Simulation summary

Calculations on cesium tetrabromothallate(III) (CsTlBr4) in P2_12_12_1 with r2SCAN+rVV10 yield a √⟨u_a²⟩ of Cs at 298 K of 0.211 Å, a Cs rms displacement from equilibrium along b, ⟨u_b²⟩^(1/2), at 298 K of 0.210 Å, a 298 K rms displacement ⟨u_c²⟩^(1/2) of cesium atoms of 0.187 Å, a √⟨u_a²⟩ of Tl at 298 K of 0.175 Å, a Tl rms displacement from equilibrium along b, ⟨u_b²⟩^(1/2), at 298 K of 0.189 Å and a 298 K rms displacement ⟨u_c²⟩^(1/2) of thallium atoms of 0.172 Å. With r2SCAN, we obtain for Sr2Cu2CoO2Se2 in I4/mmm a 298 K rms displacement ⟨u_c²⟩^(1/2) of oxygen atoms of 0.128 Å, a r.m.s. amplitude of thermal vibration of O transverse to the c-axis at T = 298 K of 0.078 Å, a 298 K rms displacement ⟨u_c²⟩^(1/2) of selenium atoms of 0.108 Å and a r.m.s. amplitude of thermal vibration of Se transverse to the c-axis at T = 298 K of 0.099 Å.